Relaxed structures from a DFT study of interstitial Cu at the threading screw (c-type) dislocation in GaN (P63mc)

They can include metastable forms and reference structures, such as a clean host or a free molecule. Learned potentials proposed many of the starting structures, and made any amorphous part.

The defect in the dipole's cell (CuGa336N336, charge +1), relaxed in r2SCAN:
673
Lattice="17.5781 -19.2567 2.5678 20.6375 19.2567 -2.5087 0 0 10.3674" pbc="T T T"
N 15.394 13.29 -1.361
N 16.971 10.531 -1.328
N 23.313 10.571 -1.316
N 24.901 13.332 -1.3
N 20.142 10.552 -1.243
N 18.557 13.308 -1.174
N 21.729 13.325 -1.16
N 23.305 16.093 -0.99
Ga 13.748 8.694 -0.904
Ga 26.518 8.737 -0.914
N 20.136 16.079 -0.935
Ga 15.353 11.438 -0.779
Ga 15.339 5.948 -0.657
Ga 24.9 6.01 -0.715
Ga 16.941 8.697 -0.678
Ga 23.322 8.739 -0.685
Ga 24.927 11.481 -0.744
Ga 20.133 8.717 -0.603
Ga 18.542 11.453 -0.609
Ga 21.733 11.473 -0.6
Ga 18.534 5.963 -0.515
Ga 21.722 5.981 -0.531
Ga 16.951 14.194 -0.544
Ga 23.33 14.223 -0.511
Ga 23.296 3.245 -0.375
Ga 20.14 14.209 -0.45
N 4.256 3.243 -0.251
Ga 16.941 3.214 -0.333
Ga 20.124 3.227 -0.292
Ga 18.55 16.95 -0.219
Ga 21.724 16.964 -0.218
Ga 12.194 0.463 0.016
Ga 15.373 0.467 -0.014
Ga 18.546 0.47 -0.004
Ga 21.703 0.482 -0.001
Ga 24.831 0.505 -0.028
N 32.804 3.202 0.008
N 7.5 3.233 0.059
N 9.267 0.39 0.231
Ga 2.643 2.29 0.233
Ga 23.357 -2.269 0.389
Ga 5.835 2.288 0.352
Ga 34.469 2.265 0.393
N 31.242 5.982 0.445
Ga 13.819 -2.283 0.474
N 9.053 5.952 0.507
N 28.268 -3.156 0.571
Ga 26.549 -2.258 0.641
N 29.586 3.257 0.598
Ga 31.241 2.228 0.656
N 10.618 8.705 0.709
N 29.659 8.74 0.712
Ga 24.964 -5.033 0.806
N 8.949 -3.144 0.767
N 10.741 3.216 0.808
Ga 32.875 5.022 0.834
N 29.792 -5.952 0.854
N 7.432 -5.922 0.907
Ga 12.241 -5.022 0.898
Ga 10.634 -2.241 0.93
Ga 9.053 2.386 0.872
Ga 7.396 5.032 0.875
N 28.053 5.989 0.888
N 12.219 5.946 0.976
N 26.48 8.748 1.043
Ga 10.651 -7.767 1.126
Ga 26.564 -7.788 1.101
N 13.789 8.697 1.051
Ga 28.148 -5.007 1.234
N 31.415 -3.185 1.227
N 26.304 3.359 1.218
N 24.847 6.028 1.24
Ga 8.984 7.776 1.159
N 15.394 11.427 1.174
N 24.898 11.505 1.211
N 5.82 -3.162 1.309
Ga 29.723 5.082 1.273
N 15.366 5.922 1.299
N 16.962 8.684 1.275
N 23.292 8.75 1.269
N 18.552 11.465 1.344
Ga 9.065 -4.982 1.352
N 13.793 3.139 1.436
Ga 10.581 5.023 1.395
N 18.541 5.936 1.439
N 21.707 5.962 1.422
N 20.13 8.713 1.35
N 21.719 11.491 1.353
N 16.978 14.219 1.411
N 23.311 14.257 1.444
Ga 7.479 -7.766 1.481
Ga 29.737 -7.799 1.475
N 27.606 0.71 1.526
Ga 12.161 7.784 1.547
Ga 28.113 7.829 1.514
N 20.14 14.239 1.503
N 34.55 -3.184 1.555
Ga 27.976 2.613 1.581
N 16.958 3.168 1.624
N 23.276 3.206 1.581
Ga 31.346 -5.065 1.73
Ga 29.796 -2.255 1.67
N 7.168 -0.37 1.657
N 20.126 3.186 1.663
Ga 13.755 10.53 1.667
Ga 26.524 10.58 1.698
N 18.554 16.992 1.735
N 21.721 17.004 1.736
Ga 5.881 -5.028 1.776
N 4.179 -0.39 1.804
Ga 26.468 5.168 1.775
Ga 15.344 7.78 1.845
Ga 24.908 7.859 1.826
Ga 7.403 -2.251 1.882
N 1.054 -0.411 1.858
N 33.028 -0.395 1.896
N 36.133 -0.42 1.935
N 15.399 0.397 1.941
N 24.807 0.435 1.931
Ga 13.746 5.027 1.87
Ga 16.957 10.516 1.904
Ga 23.328 10.579 1.917
Ga 15.387 13.228 1.874
Ga 24.934 13.325 1.929
N 12.244 0.293 1.971
N 18.557 0.42 1.951
N 21.704 0.431 1.955
Ga 18.541 7.79 1.995
Ga 21.729 7.816 1.987
Ga 20.141 10.549 1.988
Ga 12.223 2.221 2.051
Ga 16.941 5.042 2.093
Ga 20.131 5.056 2.149
Ga 23.312 5.082 2.051
Ga 18.553 13.282 2.057
Ga 21.739 13.308 2.071
Ga 4.261 -2.278 2.186
Ga 32.954 -2.305 2.202
N 30.008 -0.395 2.219
Ga 24.88 2.346 2.222
N 2.632 2.353 2.189
Ga 23.333 16.059 2.238
N 15.405 -16.029 2.309
N 18.619 -16.021 2.252
N 17.004 -2.338 2.271
N 20.187 -2.33 2.257
N 23.374 -2.325 2.347
Ga 8.808 0.345 2.306
Ga 15.369 2.288 2.313
N 5.813 2.383 2.301
Ga 20.142 16.04 2.294
N 13.83 -2.361 2.425
Ga 18.542 2.301 2.387
Ga 21.713 2.315 2.375
N 34.476 2.343 2.354
N 17.007 -13.289 2.5
N 20.217 -13.284 2.51
N 18.605 -5.075 2.481
N 21.799 -5.071 2.538
N 13.795 -13.293 2.645
N 18.609 -10.55 2.604
N 17.008 -7.816 2.625
N 20.209 -7.811 2.618
N 15.414 -5.081 2.576
N 26.591 -2.302 2.609
Ga 2.625 0.465 2.592
Ga 5.729 0.477 2.583
N 31.29 2.415 2.633
N 23.429 -13.288 2.694
N 15.405 -10.554 2.676
N 21.816 -10.548 2.687
Ga 13.835 -0.459 2.747
Ga 16.982 -0.455 2.693
Ga 20.134 -0.449 2.694
Ga 23.265 -0.435 2.723
Ga 26.371 -0.389 2.709
Ga 34.589 0.447 2.712
Ga 37.705 0.456 2.677
Ga 17.028 -16.971 2.806
N 13.813 -7.815 2.784
N 23.409 -7.805 2.765
N 12.23 -5.09 2.85
N 24.996 -5.054 2.76
Ga 31.61 0.549 2.76
N 8.969 2.271 2.828
N 7.426 5.062 2.829
N 32.865 5.095 2.79
N 25.016 -10.551 2.925
N 12.206 -10.532 2.893
N 10.677 -2.42 2.89
Ga 18.596 -3.207 2.973
Ga 21.77 -3.201 3.015
Cu 28.756 0.727 2.958
Ga 4.213 3.215 2.977
Ga 15.425 -14.224 3.122
Ga 18.614 -14.22 3.059
Ga 21.798 -14.22 3.148
N 10.611 -7.768 3.083
N 26.597 -7.801 3.057
Ga 15.433 -3.212 3.06
Ga 10.716 -0.534 3.103
N 9.032 7.768 3.117
Ga 17.018 -11.471 3.233
Ga 20.202 -11.467 3.241
Ga 17.019 -5.965 3.199
Ga 20.195 -5.959 3.183
N 28.18 -5.065 3.191
Ga 24.959 -3.171 3.192
Ga 32.923 3.228 3.223
N 29.67 5.078 3.229
Ga 15.428 -8.721 3.334
Ga 18.609 -8.716 3.255
Ga 21.791 -8.712 3.328
Ga 23.373 -5.951 3.321
N 9.011 -4.988 3.312
Ga 7.383 3.181 3.272
Ga 13.831 -11.468 3.377
Ga 23.384 -11.47 3.408
N 29.781 -7.799 3.431
N 7.434 -7.747 3.439
Ga 13.85 -5.973 3.374
Ga 12.298 -3.24 3.356
N 10.627 4.972 3.356
N 28.047 2.415 3.534
N 12.203 7.754 3.505
N 28.07 7.804 3.47
Ga 12.241 -8.698 3.557
Ga 24.968 -8.718 3.551
Ga 26.537 -5.964 3.635
N 29.893 -2.605 3.617
N 13.79 10.529 3.623
Ga 10.658 -11.448 3.659
Ga 10.655 -5.93 3.715
N 31.426 -5.126 3.676
N 5.847 -4.976 3.734
N 26.47 5.046 3.732
Ga 8.98 5.924 3.732
Ga 31.318 5.977 3.681
N 26.489 10.57 3.654
Ga 28.129 -3.253 3.778
N 7.432 -2.168 3.841
Ga 29.735 3.256 3.794
N 13.794 4.987 3.827
N 15.376 7.764 3.801
N 24.895 7.811 3.779
N 15.385 13.293 3.827
Ga 9.065 -8.685 3.883
Ga 28.145 -8.719 3.89
N 18.554 7.778 3.947
N 21.725 7.796 3.94
Ga 10.571 8.695 3.937
Ga 29.705 8.729 3.939
N 16.969 10.532 3.857
N 20.142 10.552 3.941
N 23.314 10.568 3.871
N 24.899 13.332 3.885
Ga 9.082 -3.162 3.972
N 12.241 2.177 3.997
Ga 10.565 3.137 4.001
N 16.964 5.012 4.047
N 23.306 5.039 4.005
N 18.552 13.311 4.01
N 21.726 13.326 4.025
Ga 29.741 -5.978 4.073
Ga 7.481 -5.924 4.135
N 4.261 -2.229 4.142
N 20.138 5.027 4.102
Ga 28.116 5.981 4.116
N 32.978 -2.277 4.155
Ga 30.041 -0.814 4.225
N 24.893 2.274 4.185
Ga 12.153 5.93 4.204
N 20.126 16.083 4.249
N 23.3 16.094 4.194
N 15.379 2.247 4.266
N 18.555 2.265 4.341
N 21.728 2.274 4.33
Ga 13.749 8.694 4.279
Ga 26.522 8.735 4.272
Ga 15.351 11.439 4.407
Ga 24.927 11.48 4.44
Ga 31.425 -3.379 4.474
Ga 5.903 -3.172 4.535
N 2.66 0.505 4.544
N 5.857 0.54 4.514
Ga 26.535 3.232 4.486
Ga 15.342 5.948 4.527
Ga 24.919 5.992 4.473
Ga 16.942 8.697 4.506
Ga 23.327 8.733 4.502
N 16.968 -0.492 4.647
N 20.146 -0.485 4.649
N 37.699 0.495 4.63
Ga 20.135 8.716 4.581
Ga 18.541 11.455 4.575
Ga 21.733 11.472 4.585
Ga 16.946 14.198 4.639
N 13.772 -0.509 4.702
N 23.304 -0.483 4.679
N 26.383 -0.518 4.704
N 31.421 0.44 4.734
N 34.543 0.485 4.667
Ga 13.74 3.2 4.659
Ga 18.538 5.962 4.669
Ga 21.73 5.979 4.653
Ga 20.136 14.211 4.735
Ga 23.328 14.223 4.673
N 17.025 -16.916 4.763
Ga 34.541 -3.24 4.777
Ga 23.328 3.245 4.802
N 18.589 -3.23 4.928
Ga 7.514 -0.4 4.897
N 4.258 3.244 4.933
Ga 16.947 3.213 4.852
Ga 20.138 3.226 4.892
N 18.612 -14.172 5.013
N 15.387 -3.233 5.015
N 21.788 -3.229 4.972
Ga 4.272 -0.447 5.04
Ga 18.534 16.952 4.967
Ga 21.717 16.965 4.966
N 15.417 -14.175 5.077
N 21.807 -14.164 5.101
N 20.204 -5.968 5.137
Ga 1.081 -0.461 5.09
N 10.466 -0.405 5.083
Ga 28.035 0.152 5.131
N 17.009 -11.44 5.186
N 20.21 -11.438 5.193
N 18.608 -8.705 5.207
N 17 -5.969 5.152
N 24.982 -3.247 5.158
Ga 32.989 -0.519 5.164
Ga 36.132 -0.479 5.172
Ga 12.196 0.464 5.2
Ga 15.376 0.468 5.171
Ga 18.554 0.471 5.181
Ga 21.719 0.485 5.189
Ga 24.861 0.516 5.159
N 7.501 3.233 5.243
N 32.83 3.216 5.185
N 13.81 -11.436 5.331
N 15.404 -8.703 5.288
N 21.81 -8.709 5.281
N 13.794 -5.961 5.33
N 23.405 -5.976 5.278
N 12.164 -3.206 5.319
N 23.412 -11.448 5.362
N 9.268 0.39 5.416
Ga 2.645 2.291 5.417
Ga 15.447 -16.049 5.536
Ga 18.62 -16.045 5.481
N 12.201 -8.694 5.513
N 25.014 -8.718 5.508
Ga 16.997 -2.284 5.501
Ga 20.176 -2.281 5.486
Ga 5.836 2.288 5.537
N 10.618 -11.443 5.616
N 26.613 -5.959 5.597
Ga 23.353 -2.273 5.572
Ga 34.483 2.27 5.579
N 31.238 5.961 5.639
Ga 17.024 -13.297 5.73
Ga 20.201 -13.294 5.74
N 10.59 -5.932 5.674
Ga 18.601 -5.038 5.712
N 28.223 -3.173 5.743
Ga 13.82 -2.283 5.658
N 9.055 5.952 5.691
Ga 18.61 -10.544 5.835
N 9.021 -8.693 5.839
N 28.196 -8.727 5.848
Ga 20.199 -7.792 5.848
Ga 15.421 -5.037 5.807
Ga 21.782 -5.037 5.769
Ga 31.28 2.25 5.844
N 29.587 3.18 5.764
Ga 13.85 -13.288 5.872
Ga 23.381 -13.302 5.921
Ga 15.429 -10.542 5.907
Ga 21.792 -10.547 5.917
Ga 17.016 -7.791 5.856
Ga 26.499 -2.345 5.878
N 10.62 8.706 5.893
N 29.658 8.73 5.895
Ga 13.834 -7.786 6.016
Ga 23.38 -7.799 5.995
N 29.788 -5.954 6.032
Ga 24.954 -5.049 5.991
N 8.948 -3.144 5.951
N 10.742 3.216 5.993
Ga 32.883 5.024 6.025
Ga 12.248 -10.531 6.123
N 7.431 -5.922 6.091
Ga 12.242 -5.021 6.082
Ga 10.634 -2.241 6.114
Ga 9.054 2.386 6.056
Ga 7.397 5.032 6.059
N 28.071 5.962 6.069
Ga 24.978 -10.558 6.154
N 12.221 5.946 6.16
N 13.792 8.697 6.235
N 26.487 8.731 6.227
Ga 10.651 -7.765 6.311
Ga 26.562 -7.793 6.287
Ga 8.986 7.777 6.343
Ga 28.142 -5.022 6.422
N 31.388 -3.188 6.402
N 24.897 5.956 6.423
N 15.393 11.436 6.359
N 24.901 11.498 6.395
Ga 9.064 -4.981 6.536
N 5.818 -3.162 6.494
N 26.509 3.153 6.451
Ga 29.712 5.012 6.451
N 15.37 5.921 6.483
N 16.964 8.685 6.459
N 20.138 8.706 6.534
N 23.311 8.724 6.454
N 18.555 11.462 6.528
N 21.726 11.482 6.537
N 13.798 3.139 6.62
Ga 10.583 5.024 6.579
N 18.549 5.932 6.623
N 21.728 5.946 6.608
N 16.982 14.221 6.592
N 23.313 14.254 6.627
Ga 7.479 -7.765 6.666
Ga 29.737 -7.8 6.657
N 34.529 -3.176 6.735
Ga 12.163 7.784 6.731
Ga 28.117 7.804 6.698
N 20.143 14.236 6.687
Ga 29.748 -2.265 6.822
N 7.167 -0.369 6.842
N 16.967 3.166 6.808
N 20.148 3.178 6.847
N 23.33 3.177 6.76
Ga 31.334 -5.066 6.924
Ga 26.529 5.057 6.93
Ga 13.758 10.529 6.851
Ga 26.525 10.568 6.881
N 18.558 16.991 6.919
N 21.723 17.003 6.92
Ga 5.88 -5.028 6.96
N 1.038 -0.41 7.044
N 4.173 -0.389 6.989
N 28.277 0.297 6.985
Ga 28.132 2.283 6.975
Ga 15.346 7.779 7.029
Ga 24.93 7.814 7.003
Ga 7.401 -2.25 7.066
N 32.913 -0.398 7.118
N 36.091 -0.416 7.126
N 15.407 0.396 7.125
N 18.578 0.418 7.136
N 21.76 0.422 7.142
N 24.968 0.391 7.115
Ga 13.749 5.027 7.053
Ga 16.957 10.52 7.087
Ga 23.336 10.562 7.099
Ga 15.382 13.244 7.056
Ga 24.935 13.32 7.112
N 12.248 0.293 7.154
Ga 12.226 2.221 7.235
Ga 23.334 5.058 7.236
Ga 18.545 7.788 7.178
Ga 21.738 7.804 7.17
Ga 20.145 10.544 7.171
Ga 18.554 13.281 7.24
N 29.587 -0.327 7.283
Ga 16.946 5.041 7.277
Ga 20.141 5.05 7.332
Ga 21.742 13.302 7.254
N 18.623 -16.019 7.436
Ga 4.258 -2.278 7.37
N 20.198 -2.33 7.441
Ga 32.924 -2.316 7.399
Ga 24.925 2.299 7.415
N 2.627 2.353 7.373
Ga 23.334 16.057 7.421
N 15.414 -16.025 7.493
N 17.009 -2.338 7.455
N 23.4 -2.335 7.529
Ga 8.807 0.345 7.49
Ga 15.374 2.288 7.496
N 34.449 2.34 7.537
N 5.811 2.383 7.485
Ga 20.145 16.039 7.477
N 13.832 -2.361 7.609
Ga 18.554 2.3 7.571
Ga 21.74 2.308 7.559
N 17.009 -13.287 7.684
N 20.218 -13.283 7.694
N 18.607 -5.074 7.665
N 21.804 -5.07 7.723
N 13.799 -13.29 7.829
N 18.61 -10.549 7.788
N 17.009 -7.814 7.809
N 20.21 -7.81 7.802
N 15.415 -5.081 7.76
N 26.619 -2.382 7.828
Ga 2.616 0.464 7.776
Ga 5.725 0.477 7.766
N 31.23 2.408 7.825
N 23.43 -13.287 7.878
N 15.406 -10.552 7.86
N 21.816 -10.548 7.871
N 23.41 -7.808 7.949
N 24.999 -5.066 7.945
Ga 13.84 -0.46 7.93
Ga 16.993 -0.455 7.876
Ga 20.163 -0.449 7.877
Ga 23.339 -0.444 7.904
Ga 34.521 0.444 7.9
Ga 31.403 0.533 7.915
Ga 37.68 0.455 7.861
Ga 17.034 -16.97 7.992
N 13.812 -7.816 7.969
N 12.23 -5.091 8.034
Ga 26.508 -0.483 7.959
N 8.967 2.272 8.012
N 7.425 5.063 8.012
N 32.851 5.074 7.981
N 25.018 -10.55 8.109
N 12.203 -10.538 8.079
N 10.678 -2.42 8.073
Ga 18.615 -14.219 8.244
N 26.602 -7.798 8.243
Ga 15.436 -3.212 8.243
Ga 18.602 -3.205 8.157
Ga 21.782 -3.198 8.201
Ga 4.21 3.215 8.16
Ga 15.428 -14.222 8.308
Ga 21.799 -14.219 8.332
N 10.61 -7.771 8.267
Ga 10.718 -0.535 8.286
N 9.031 7.769 8.301
Ga 17.019 -11.47 8.417
Ga 20.203 -11.467 8.425
Ga 18.61 -8.715 8.439
Ga 17.02 -5.963 8.382
Ga 20.197 -5.958 8.367
N 28.203 -5.064 8.381
Ga 24.963 -3.195 8.409
Ga 32.881 3.201 8.415
N 29.632 5.04 8.413
Ga 15.429 -8.72 8.518
Ga 21.791 -8.713 8.512
Ga 23.374 -5.957 8.509
N 9.011 -4.99 8.496
Ga 12.299 -3.241 8.54
Ga 7.381 3.181 8.455
N 10.626 4.973 8.54
Ga 13.831 -11.467 8.562
Ga 23.385 -11.469 8.592
N 7.434 -7.753 8.623
N 29.786 -7.8 8.614
Ga 13.85 -5.974 8.558
Ga 12.239 -8.703 8.741
Ga 24.971 -8.716 8.736
N 12.202 7.754 8.688
N 28.067 7.803 8.654
Ga 10.652 -11.464 8.845
Ga 26.549 -5.959 8.822
N 29.933 -2.48 8.766
N 13.79 10.529 8.807
N 26.489 10.571 8.836
Ga 10.655 -5.933 8.898
N 31.419 -5.093 8.871
N 5.847 -4.978 8.918
N 27.932 2.275 8.938
N 26.443 5.071 8.881
Ga 8.979 5.925 8.915
Ga 31.291 5.953 8.854
Ga 28.202 -3.253 8.976
N 7.432 -2.169 9.025
Ga 29.624 3.225 9.02
N 13.792 4.987 9.01
N 15.375 7.765 8.984
N 24.889 7.819 8.955
Ga 9.065 -8.692 9.067
Ga 28.149 -8.719 9.074
N 18.552 7.779 9.13
N 21.723 7.797 9.123
Ga 10.571 8.696 9.12
Ga 29.703 8.726 9.122
Ga 9.082 -3.164 9.156
N 12.238 2.177 9.18
Ga 10.563 3.137 9.183
N 16.961 5.013 9.231
N 23.296 5.038 9.19
Ga 29.752 -5.982 9.265
Ga 7.481 -5.928 9.318
N 32.994 -2.281 9.344
N 4.261 -2.231 9.325
N 20.132 5.027 9.284
Ga 28.095 5.982 9.296
Ga 29.746 -0.684 9.392
N 15.375 2.247 9.449
N 24.833 2.259 9.362
Ga 12.151 5.93 9.388
N 18.545 2.264 9.524
N 21.705 2.272 9.511
Ga 26.427 3.296 9.646
Ga 31.406 -3.319 9.654
Ga 5.903 -3.174 9.718
N 2.658 0.505 9.727
N 5.857 0.539 9.697
N 16.963 -0.494 9.829
N 20.133 -0.489 9.828
N 23.275 -0.492 9.849
N 34.521 0.485 9.845
N 37.692 0.494 9.812
Ga 13.736 3.2 9.842
N 17.014 -16.917 9.948
N 13.77 -0.51 9.886
N 26.34 -0.525 9.876
N 31.328 0.403 9.875
Ga 34.546 -3.241 9.966
N 18.588 -3.232 10.111
Ga 7.513 -0.401 10.08
Ga 27.949 0.516 10.053
N 18.608 -14.174 10.198
N 15.386 -3.235 10.199
N 21.79 -3.23 10.156
Ga 4.27 -0.448 10.222
N 15.409 -14.181 10.262
N 21.805 -14.164 10.285
N 17 -5.971 10.336
N 20.205 -5.969 10.321
Ga 1.077 -0.461 10.271
Ga 32.935 -0.508 10.3
Ga 36.116 -0.476 10.347
N 10.466 -0.406 10.266
N 17.007 -11.443 10.37
N 20.209 -11.438 10.377
N 18.607 -8.706 10.391
N 25.001 -3.231 10.362
N 13.805 -11.444 10.516
N 23.412 -11.447 10.545
N 15.403 -8.707 10.472
N 21.812 -8.707 10.466
N 13.793 -5.964 10.514
N 23.411 -5.97 10.464
N 12.164 -3.207 10.502
Ga 15.428 -16.057 10.72
Ga 18.612 -16.047 10.665
N 12.199 -8.7 10.697
N 25.016 -8.716 10.692
Ga 16.996 -2.285 10.684
Ga 20.176 -2.283 10.668
N 10.609 -11.458 10.8
N 26.62 -5.952 10.78
Ga 17.018 -13.301 10.913
Ga 20.199 -13.295 10.924
N 10.59 -5.934 10.857
Ga 18.601 -5.039 10.895
Ga 18.608 -10.546 11.018
N 9.021 -8.696 11.022
N 28.197 -8.725 11.032
Ga 17.015 -7.793 11.039
Ga 20.199 -7.792 11.032
Ga 15.421 -5.039 10.991
Ga 21.784 -5.037 10.951
Ga 13.838 -13.3 11.057
Ga 23.38 -13.301 11.104
Ga 15.425 -10.547 11.09
Ga 21.792 -10.546 11.101
Ga 13.832 -7.79 11.199
Ga 23.383 -7.795 11.179
Ga 24.978 -10.556 11.337
Ga 12.241 -10.541 11.305
